Q: What does rVV10 give for SnGeS2Se2 [P3m1, #156]?
A: The formation energy is -0.3 eV per atom.

Q: What does DFT (PBEsol) give for Sn2ZrTiO6 [Pmm2]?
A: The formation energy is -2.4 eV per atom.

Task: estimate the PET-OMAD-S (machine-learned potential) result for Bi3Sb5 [R3m, #160].
Answer: formation energy 0.0 eV per atom

Task: estimate the rSCAN result for ZnMgGe2O6 [Cm, #8] (remark: doubtful: it includes the strain energy of another functional's geometry).
Answer: formation energy -1.9 eV per atom

Task: estimate the DFT (PBE) result for SnInAu6 [P4/mmm, #123].
Answer: formation energy -0.1 eV per atom

Q: What does DFT (r2SCAN) give for TaNbP2 [Imm2]?
A: The formation energy is -1.0 eV per atom.

Q: What does SCAN give for Hf2Sn2S7Se [P3m1, #156] (remark: doubtful: it includes the strain energy of another functional's geometry)?
A: The formation energy is -1.1 eV per atom.

Task: estimate the rev-vdW-DF2 result for WPF [P-6m2, #187].
Answer: formation energy -0.4 eV per atom

Task: estimate the DFT (LDA) result for La2O3 [R-3c, #167] (remark: doubtful: it includes the strain energy of another functional's geometry).
Answer: formation energy -3.7 eV per atom
Experiment gives La2O3 (P-3m1) a formation enthalpy of -1794.1 kJ/mol, or -3.7189 eV/atom (298 K).

Task: estimate the DFT (LDA) result for TlI [P63/mmc, #194].
Answer: formation energy -0.8 eV per atom
In the lab, TlI (Cmcm) shows a formation enthalpy of -124.3 kJ/mol (298 K).

Q: What does PET-OMat-S (machine-learned potential) give for InGa2Al2N5 [R3m]?
A: The formation energy is -0.7 eV per atom.

Q: What does DFT (LDA) give for HfGeN2 [P4/mmm, #123]?
A: The formation energy is -0.8 eV per atom.

Q: What does DFT (PBE) give for AlRhMnTa [F-43m, #216]?
A: The formation energy is -0.6 eV per atom.

Task: estimate the DFT (PBE) result for TaYN2F2 [P-4m2, #115].
Answer: formation energy -2.2 eV per atom

Task: estimate the DFT (LDA) result for AlTi [R-3m, #166].
Answer: formation energy -0.2 eV per atom
In the lab, AlTi (δ) shows a formation enthalpy of -73.9 kJ/mol.

Q: What does DFT (PBE) give for alpha-PbF2 [Pnma, #62] (remark: doubtful: it includes the strain energy of another functional's geometry)?
A: The formation energy is -2.4 eV per atom.
Experimentally, it has a formation enthalpy of -664 kJ/mol (orthorhombic).

Q: What does optB88-vdW give for Ti2TaHfSi4 [Pmmm, #47] (remark: doubtful: it includes the strain energy of another functional's geometry)?
A: The formation energy is -0.3 eV per atom.

Q: What does DFT (LDA) give for VScLa2 [Pmm2, #25]?
A: The formation energy is 0.5 eV per atom.

Q: What does SCAN give for Li6CSe [P-6m2]?
A: The formation energy is -0.3 eV per atom.

Task: estimate the DFT (PBEsol) result for SiO2 [C2221, #20].
Answer: formation energy -2.9 eV per atom
As measured, SiO2 (alpha quartz, P3121) has a formation enthalpy of -910.94 kJ/mol, or -3.1471 eV/atom.

Task: estimate the DFT (PBE) result for InSc2N3 [Immm, #71].
Answer: formation energy -1.1 eV per atom

Task: estimate the DFT (PBEsol) result for WNi3O6 [R3, #146].
Answer: formation energy -1.3 eV per atom

Task: estimate the DFT (PBE) result for Ti7CN6 [R-3m].
Answer: formation energy -1.6 eV per atom

Q: What does DFT (PBE) give for GeZr3O8 [P-4m2, #115]?
A: The formation energy is -2.8 eV per atom.